Formula & Symmetry & Functional & Cell volume per atom [Å³ per atom] \\
\hline
K2CeCl8 & C2/m & r²SCAN+rVV10 & 32.9 \\
Ca6BiO8 & Fm-3m, #225 & DFT-r2SCAN & 14.9 \\
YMgAlGe2 & P3m1, #156 & DFT-r2SCAN & 21.8 \\
Sr3Rh2Bi4 & C2/m, #12 & r²SCAN+rVV10 & 28.7 \\
CsTl2TaO4 & Imm2, #44 & DFT-r2SCAN & 23.8 \\
Ta2Cr3Ga & R-3m, #166 & DFT-r2SCAN & 13.9 \\
Ni6AlGe & P4/mmm, #123 & DFT-r2SCAN & 11.0 \\
KAlVCl6 & P-31c & r²SCAN+U+rVV10 & 25.6 \\